Compound, System, Method, Remark, Stable charge state at the a-InGa3Zn2O8 VBM [e], "q(EF = E_CBM), a-InGa3Zn2O8 [e]"
interstitial O near the interface of amorphous Al2O3 on amorphous InGa3Zn2O8, "2.9 Å into the amorphous Al2O3 from interface 2, bonded to 2 O at charge +2, bonded to 3 Al at charge -2", hybrid DFT (HSE06), one site in one model; shallow levels aren't counted, 2, -2
magnesium substituting for gallium together with added hydrogen near the amorphous HfO2/amorphous InGa3Zn2O8 interface, distance from interface 1 into the amorphous InGa3Zn2O8: 2.9 Å, HISS, one site in one model; shallow levels aren't counted, 2, 0.00